SiGe:Mn (F-43m, [Mn] = 1.5×10²¹ cm⁻³, 6.25% of the Ge sublattice), chemically ordered alloy, ordered neutral dopants, lattice constants fixed at pristine r2SCAN values, dopant site symmetry -43m; DFT-r2SCAN (remark: not checked against measurements); avg. NN bond length at the Mn atom 2.414 Å; off-site displacement of the manganese atom 0.00 Å; spin magnetic moment per dopant atom 3 μB; average bond length of the replaced host atom before doping 2.402 Å